Computed values

With PBEsol, we obtain for ordered Ta0.8Nb0.2Ir (space group No. 123) (remark: without LO-TO splitting) a maximum zone-center phonon frequency (no LO-TO splitting) of 221 cm-1.
With r2SCAN+D3(BJ)-ATM, we obtain for Si substituting for In in InGa5P6 (space group R3) (1 in 4) (remark: doubtful) a substitutional energy of 1.25 eV.
With PBEsol, we obtain for neutral interstitial carbon in Fe4NiGa2 (space group No. 166) (simulation box of 28 atoms) a near-Fermi-level density of states (DOS, window half-width ≈ 0.4 eV) of 0.578 states/eV per atom, a spin polarization ratio near the Fermi energy of -9.39 % and a highest spin moment of any atom of 2.382 μ_B.
Calculations on neutral niobium on the vanadium site (next to 3 C and 3 N) in Nb3V2CN4 (space group No. 156) (simulation box of 40 atoms) with r2SCAN yield a near-Fermi-level density of states (DOS, window half-width ≈ 0.4 eV) of 0.364 states/eV per atom.
With r2SCAN, we obtain for a neutral tungsten monovacancy in Nb2WSi6 (space group No. 21) (simulation box of 36 atoms) an average displacement of first-nearest-neighbor atoms away from the defect site of -0.074 Å and a maximum host-atom displacement of 0.142 Å.
With HISS+SOC, we obtain for the (110) surface of CaYAuSn (space group No. 216) (d_slab = 12.9 Å) (remark: doubtful: it includes the strain energy of another functional's geometry) a surface formation energy of 0.72 J/m2.
With B3PW91, we obtain for a neutral gadolinium monovacancy in CsGdS2 (space group No. 194) (simulation box of 32 atoms) (remark: doubtful: the run may have ended in a false, metastable or unconverged electronic or spin state) a total spin moment per cell of 46 μ_B.
With HSE06, we obtain for the (11-20) surface of Cr2SbTe6 (space group No. 162) (d_slab = 7.0 Å) (remark: not the ground state; doubtful) a WF of 5.34 eV.
With r2SCAN, we obtain for Si substituting for C (next to 6 Nb) in Nb3WAl2C2 (space group P3m1) (1 in 8) a substitutional energy of 3.66 eV.
Calculations on a neutral Se-on-S antisite (site 2 of 3) in Ta2W2S3Se5 (space group P3m1) (36-atom cell) with HSE06 yield a near-Fermi-level density of states (DOS, window half-width ≈ 0.4 eV) of 0.281 states/eV per atom.
With LDA, we obtain for the (001) surface of Mn2Pd3Au6 (space group No. 12) (d_slab = 9.8 Å) a magnetization M of 0.83 μB per atom.
Calculations on the (110) surface of HfZr2C3 (space group I4/mmm) (9.3 Å film) with PBEsol yield a surface formation energy of 1.89 J/m2.
Calculations on ZrFe2Sn (space group No. 225) with PBEsol yield a cell volume per atom of 14.6 Å^3/atom.
Calculations on the (100) surface of Hf2RuAu6 (space group No. 12) (d_slab = 12.0 Å) with optB88-vdW yield a WF of 4.21 eV.
Calculations on YPtSn (space group No. 157) with r2SCAN yield an a-axis length of 7.485 Å and a c of 4.015 Å.
With PBEsol, we obtain for Ag3InP2O8 (space group No. 12) an electron effective mass m* of 0.45 m0.
Calculations on a substitutional bismuth impurity at the antimony site in Mg2InSbO6 (space group No. 146) (25% Bi doping) with HSE06 yield a calculated largest energy gap near the Fermi level of 3.583 eV and a calculated ε(lowest unoccupied) − ε(highest occupied) of 3.583 eV.
Calculations on the (100) surface of Ca4Pd2N (space group No. 139) (d_slab = 9.3 Å) with PBEsol yield a WF of 2.81 eV.
Calculations on the (001) surface of BaIrGe (space group No. 198) (d_slab = 6.7 Å) with PBEsol yield a surface formation energy of 0.87 J/m2.
With HSE06, we obtain for a neutral Ni vacancy in NiCo2O4 (space group I41/amd) (28-atom cell) a total spin moment per cell of 8 μ_B and a highest spin moment of any atom of 1.993 μ_B.
With LDA, we obtain for a free-standing 2D crystal of SnS2 an IP of 6.89 eV.
Calculations on Si substituting for Pd (site 2 of 2) in TiAl3-type Pd3In (space group I4/mmm) (1 in 24) with r2SCAN+SOC (remark: doubtful: it includes the strain energy of another functional's geometry) yield a substitutional energy of 0.49 eV.
With vdW-DF, we obtain for Sr2VInAl2S8 (space group P-42m) a formation energy per atom of -1.54 eV atom⁻¹.
With v2-sregTM, we obtain for the (110) surface of IrNiSi (space group No. 216) (d_slab = 11.5 Å) a near-Fermi-level density of states (DOS, window half-width ≈ 0.2 eV) of 0.573 states/eV per atom.
Calculations on LaHfAu2Ga2 (space group P-6m2) with r2SCAN yield a formation energy per atom of -0.73 eV atom⁻¹.
With HSEsol+SOC, we obtain for the (100) surface of HfNbAg (space group No. 129) (d_slab = 8.5 Å) a calculated band-gap energy of 0.00 eV.
With LDA, we obtain for the (100) surface of MgMnGe (space group No. 129) (d_slab = 7.7 Å) a magnetization M of 0.83 μB per atom.
Calculations on the (11-20) surface of RuNi2Cu (space group No. 187) (d_slab = 3.8 Å) with SevenNet-l3i5 (machine-learned potential) yield a surface formation energy of 2.06 J/m2.
With LDA, we obtain for Sr substituting for Na in Na2H6PtO6 (space group P-3) (16.7% Sr) (remark: doubtful) a total spin moment per cell of 0.356 μ_B and a highest spin moment of any atom of 0.063 μ_B.
Calculations on YbAuIn2 (space group No. 63) with PBEsol yield a calculated band-gap energy of 0.00 eV.
Calculations on Zr4NbPd3 (space group No. 123) with PBEsol yield a cell volume per atom of 18.4 Å^3/atom.
With vdW-DF-C09, we obtain for the (101) surface of CaLaCo4P4 (space group No. 123) (d_slab = 3.5 Å) a near-Fermi-level density of states (DOS, window half-width ≈ 0.2 eV) of 0.886 states/eV per atom, a spin polarization ratio near the Fermi energy of -25.78 % and a highest spin moment of any atom of 0.841 μ_B.